DFT results

Crystal  Space group  Case  Functional  Remark  Result
elemental silicon (Si)  Fd3̄m  ordered alloy formed by replacing 1 out of every 16 Si atoms with Se, electrically neutral F4̄3m cell of Si₁₅Se, shear loading along [112̄] on (111), fully relaxed apart from the imposed shear  RPBE  -  shear component of the Cauchy stress at an imposed shear strain of 21% 4.72 GPa; shear component of the Cauchy stress at an imposed shear strain of 24.5% 5.28 GPa; shear component of the Cauchy stress at an imposed shear strain of 28% 5.79 GPa; shear component of the Cauchy stress at an imposed shear strain of 31.5% 6.11 GPa; shear component of the Cauchy stress at an imposed shear strain of 35% 6.19 GPa; shear component of the Cauchy stress at an imposed shear strain of 38.5% 6.17 GPa
anatase titania  -  point defect B_O  r²SCAN  -  QTAIM charge of the B atom with the defect in the +5 charge state 2.43 e
reaction chain-C6* → CCCCC* + C* on Al/Ni-terminated NiAl(110)  -  chain-C6: a chain of bare carbon atoms  rev-vdW-DF2  not checked against measurements  ΔE_rxn (species adsorbed separately) 0.03 eV
zinc-blende InP  F-43m  interstitial Ar  r²SCAN+rVV10 with HSE06 band edges  a lower state may be missing  sole stable charge state 0.00 e
Pca2₁ Hf₀.₅Zr₀.₅O₂ with 25% Ce on the cation sites  -  fully relaxed, one Hf₁₂Zr₁₂Ce₈O₆₄ special quasirandom structure (SQS), single-domain, x_1 along the long axis and x_3 along P, with P referenced to fluorite  r²SCAN  not checked against measurements; functionals disagree widely  piezoelectric charge constant d33 -1.5 pm/V; thin-film piezoelectric coefficient d33,f along c, substrate-clamped -2.85 pm/V
gas-phase reaction e + IrF₂ → IrF + F⁺ + 2e  -  -  r²SCAN-D4//ωB97X-D3(BJ)  not checked against measurements  thermochemical threshold at 0 K 22.29 eV
HfCl4 adsorbed on fluorinated hexagonal La2O3(0001), with 15.0 F per nm²  -  undissociated, 0.83 molecules/nm²  r²SCAN+rVV10  one of several forms of this termination; the surface is metastable, as it has a lower form; a bond of the surface opens  surface preparation energy (distortion to the adsorption geometry) 2.76 eV; adsorbate preparation energy 1.61 eV; interaction energy (E_int) of the distorted fragments, adsorbate and surface -6.50 eV; adsorption energy contribution from nonlocal vdW correlation -0.59 eV; ΔE_ZPE on adsorption 0.02 eV; highest adsorbate harmonic frequency 400 1/cm
the gas-phase reaction AsH2(hmds) → AsH + SiMe3(NHSiMe3)  -  hmds: bis(trimethylsilyl)amido  ωB97M-V//PBE0-D3(BJ)  not checked against measurements  ΔrH(298 K) 116.6 kJ/mol; free energy change ΔG for the reaction at 298 K, 1 bar 67 kJ/mol; free energy change ΔG for the reaction at 500 K, 1 bar 33 kJ/mol; free energy change ΔG for the reaction at 700 K, 1 bar 0.0 kJ/mol
amorphous In-Ga-Zn oxide (In:Ga:Zn = 1:2:1)  -  O atom (neighbours Zn at 1.86 Å (which has 3 O), Ga at 1.94 Å (6 O), Zn at 1.97 Å (4 O); 2.3 Å from the defect) at interstitial H (charge 0; as H on metal; nearest metals Zn at 1.7 Å, Zn at 2.6 Å, Ga at 2.9 Å, Ga at 3.2 Å and Zn at 3.3 Å)  r²SCAN  a learned potential made the glass; the structure isn't a minimum in HSE06; this form is never the stable one in HSE06  ¹⁷O a_iso -59.0 MHz; principal ¹⁷O hyperfine coupling constant of smallest magnitude -17.0 MHz; ¹⁷O hyperfine tensor eigenvalue of second-largest magnitude -17.0 MHz; largest-magnitude ¹⁷O A-tensor principal component -142 MHz
bare Mo(110)  -  surface Mo atom (bonded to H and 10 Mo, and to C of the adsorbate; 0.2 Å above the adsorbate-free surface's top heavy atom) beside intact adsorbed InMe3, coverage 0.89 per nm²  RPBE ΔSCF on r²SCAN+rVV10 geometries  its lab check passed, but had no case like this; partly dissociated, with a bond stretched by over 18%; at best metastable, as a reacted form is lower  molybdenum 3d5/2 electron binding energy below the Fermi level after calibration against a single experimental peak 227.92 eV; XPS chemical shift of Mo 3d5/2 from the substrate component 0.03 eV
amorphous-phase InGaZnO₄  -  Zn atom (bonded to 4 O; 3.32 Å from the defect) at an O vacancy holding one H (charge -1; as H on metal; the missing O was bonded to 1 In, 1 Ga and 1 Zn; nearest metals Ga at 1.4 Å, In at 1.7 Å, Zn at 2.2 Å, Zn at 3.3 Å and In at 3.5 Å)  r²SCAN  such values missed their lab check; a learned potential made the glass; metals trap two of the electrons, and in HSE06 such forms are almost never as stable as charge +1; the sign means little, as η is near 1  QCC C_Q for Zn-67 -15.7 MHz; η_Q 0.94
amorphous indium gallium zinc oxide with an atomic ratio of In:Ga:Zn = 2:1:1  -  O atom (bonded to 3 In and 1 Ga; 3.99 Å from the defect) at interstitial H (charge -1; as a hydroxyl; nearest metals Zn at 2.5 Å, Zn at 2.6 Å, Ga at 2.7 Å, In at 2.8 Å and Ga at 3.0 Å)  r²SCAN  such values missed their lab check; a learned potential made the glass; the structure isn't a minimum in HSE06; metals trap two of the electrons, and in HSE06 such forms are almost never as stable as charge +1; includes a lasting rearrangement of the glass  ¹⁷O quadrupole coupling C_Q (eQV_zz/h) 4.49 MHz; η_Q 0.16
NiCp(NO) adsorbed on Ni/Si-terminated NiSi(010) (axes b < a < c)  -  -  detailed balance with unit sticking on r²SCAN+rVV10//rev-vdW-DF2  the same calculation in rev-vdW-DF2 missed its lab check on binding energies  log10 k_des (s⁻¹) at 200 °C -17.5; log10 k_des (s⁻¹) at 300 °C -11.4; log10 k_des (s⁻¹) at 400 °C -7.2
amorphous gallium-zinc oxide (1:2 Ga:Zn)  -  O atom (bonded to 4 Zn; 3.01 Å from the defect) at an O vacancy (charge +2; the missing O was bonded to 4 Zn; nearest metals Zn at 2.1 Å, Zn at 2.4 Å, Zn at 2.5 Å, Zn at 2.9 Å and Ga at 3.0 Å)  HSE06 on r²SCAN geometries  such values missed their lab check; a learned potential made the glass; includes a lasting rearrangement of the glass  ¹⁷O quadrupole coupling C_Q (eQV_zz/h) 3.13 MHz
gaseous Te(SiH3)2  -  name: bis(silyl)tellurium  ωB97M-V//ωB97X-D3(BJ)  -  energy change on structural relaxation of the cation after vertical ionization -0.29 eV
gallium(III) arsenide (GaAs)  F4̄3m  γ-line for a rigid shift of 1/6[112̄] on the (111) plane, glide set, n = 2×10²⁰ cm⁻³  r²SCAN  not checked against measurements  γ_us (normal relaxation only) 1329 mJ/m²; fractional slip displacement at the energy maximum, relaxed only along the plane normal 0.5; ideal shear strength (atoms relaxed only normal to the slip plane) 18.74 GPa; γ-surface energy at the full slip vector, atoms relaxed only perpendicular to the slip plane 52.8 mJ/m²
gas-phase reaction Si(tBu)Cl3 → SiCl3 + tBu  -  -  CCSD(T)//PBE0-D3(BJ)  -  DH_298 (bond dissociation enthalpy) 364.4 kJ/mol
gaseous GeH3  -  -  ωB97M-V//PBE0-D3(BJ)  -  ground-state 2S+1 2
amorphous indium-gallium oxide (1:1 In:Ga)  -  Ga atom (bonded to 4 O; 2.86 Å from the defect) at an O vacancy holding one H (charge -1; as H on metal; the missing O was bonded to 2 In and 1 Ga; nearest metals Ga at 1.7 Å, In at 2.3 Å, In at 2.4 Å, Ga at 3.1 Å and In at 3.2 Å)  r²SCAN  such values missed their lab check; a learned potential made the glass; metals trap two of the electrons, and in HSE06 such forms are almost never as stable as charge +1  ⁷¹Ga QCC (C_Q) 20.6 MHz; η_Q 0.55
an O vacancy with added Cl near the interface of amorphous HfO2 on amorphous InGaZn4O7  -  0.2 Å into the amorphous HfO2 from interface 1  HSE  one site in one model; includes a wider rearrangement of the stack; not checked against measurements  binding energy with respect to atomic Cl (positive = exothermic binding), q = +1 → +1 4.19 eV
amorphous indium-zinc oxide (1:2 In:Zn)  -  In atom (neighbours O at 2.03, 2.08, 2.13 and 2.14 Å; nearest metal Zn at 2.94 Å; 2.15 Å from the defect) at an O vacancy (charge +2; the missing O was bonded to 4 In; nearest metals In at 2.1 Å, In at 2.2 Å, In at 2.4 Å, In at 2.8 Å and Zn at 3.0 Å)  HSE06 on r²SCAN geometries  such values missed their lab check, which had only other elements; a learned potential made the glass; includes a lasting rearrangement of the glass; the sign means little, as η is near 1  C_Q(¹¹⁵In) -206 MHz; η_Q 0.86
vitreous AlN  -  one H2 molecule, most favorable site in one cell, center to nearest glass atom 2.36 Å before insertion, shortest contact after insertion 2.20 Å for H–N  r²SCAN on r²SCAN+rVV10 geometries  not checked against measurements; a learned potential made the glass; for the intact gas, which may also react with the glass  solution energy (relative to the free gas, negative if bound) 0.74 eV
reaction CH₂CHO(g) → HCO(g) + CH₂(g)  -  parent molecule: vinoxy radical  B2GP-PLYP-D3(BJ)//ωB97X-D3(BJ)  not checked against measurements  bond dissociation energy D_0 4.13 eV
wurtzite Al₀.₇₅Sc₀.₂₅N doped with 8.33% In on the cation sites  -  zero stress, single Al₃₂Sc₁₂In₄N₄₈ SQS, lowest-energy unconstrained switching path found, 48 f.u. reversed  HSE06 on r²SCAN+rVV10 geometries  not checked against measurements  polarisation switching barrier 73.8 meV per formula unit